First-principles data

orthorhombic Sc₅MgAg₆ (Immm, orthorhombic) / r²SCAN / Sc–Ag nearest-neighbor distance: 2.93 Å / Mg–Ag nearest-neighbor distance: 2.96 Å
Au4In3Sn2Sb (P3m1) / r²SCAN / Au–In nearest-neighbor distance: 2.78 Å / Au–Sn nearest-neighbor distance: 2.79 Å / Au–Sb nearest-neighbor distance: 2.98 Å
cubic LaCuSn (F-43m, cubic) / r²SCAN / Cu–Sn nearest-neighbor distance: 2.91 Å / La–Cu nearest-neighbor distance: 2.91 Å
monoclinic RhAu₂Bi₄ (C2/m, monoclinic) / r2SCAN+rVV10 / Rh–Bi nearest-neighbor distance: 2.74 Å / Au–Bi nearest-neighbor distance: 2.82 Å
Ce2PdGa10 (I4/mmm) / r²SCAN / NN Ga–Ga separation: 2.42 Å / Pd–Ga nearest-neighbor distance: 2.57 Å / Ce–Ga nearest-neighbor distance: 3.27 Å
monoclinic Sr₂YZrO₆ (P2₁/c, monoclinic) / r²SCAN / Zr–O nearest-neighbor distance: 2.10 Å / Y–O nearest-neighbor distance: 2.24 Å / Sr–O nearest-neighbor distance: 2.51 Å
orthorhombic MgSeO₄ (Cmcm, orthorhombic) / r²SCAN / Se–O nearest-neighbor distance: 1.62 Å / Mg–O nearest-neighbor distance: 2.02 Å
orthorhombic CrAsS (Pca2₁, orthorhombic) / r²SCAN / As–S nearest-neighbor distance: 2.30 Å / Cr–S nearest-neighbor distance: 2.44 Å
monoclinic Tl₃Ba₂UTe₆ (C2/m, monoclinic) / r2SCAN+rVV10 / U–Te nearest-neighbor distance: 3.00 Å / Tl–Te nearest-neighbor distance: 3.36 Å / Ba–Te nearest-neighbor distance: 3.44 Å
La2Pt2Sn (P4/mbm) / r²SCAN / NN Pt–Pt separation: 2.89 Å / La–Pt nearest-neighbor distance: 2.95 Å / Pt–Sn nearest-neighbor distance: 3.12 Å
tetragonal AlAmO₃ (I4/mcm, tetragonal) / r²SCAN / Al–O nearest-neighbor distance: 1.89 Å / Am–O nearest-neighbor distance: 2.45 Å
LiMn2O2(PO4)2 (P1) / r2SCAN+U / P–O nearest-neighbor distance: 1.53 Å / Mn–O nearest-neighbor distance: 1.81 Å / Li–O nearest-neighbor distance: 1.91 Å